amorphous HfO2 surface at a coverage of 6.7 F atoms per nm², surface F atom (bonded to Hf; accepting an H bond from Br; 1.5 Å below the adsorbate-free surface's top heavy atom) beside intact adsorbed HBr, θ = 0.84 nm⁻²
functional: PBEsol ΔSCF on r2SCAN+rVV10 geometries
remark: its lab check passed, but had no case like this; one small patch, and a learned potential made the glass; the surface is metastable, as it has a lower form; at best metastable, as a reacted form is lower; a bond of the surface opens
BE(F 1s) relative to E_vac of the surface prior to adsorption (single-line experimental calibration): 691.42 eV